Simulation summary

When the band of the symmetric Si-H stretch of SiH3 bonded to Ge (one mode per cell) at the reacting site after the step SiH3Cl(g) → SiH3* + Cl* (at the two atoms of one dimer (bare Ge and bare Ge)) on (001) face of silicon (2×1 structure, rest of the surface covered with H) (2.4 nm² surface cell) is calculated with r2SCAN+rVV10 (remark: the product may have lower forms), the harmonic wavenumber is 2203 cm-1, the anharmonic wavenumber (Morse estimate) is 2125 cm-1 and the harmonic wavenumber with D in place of H is 1567 cm-1.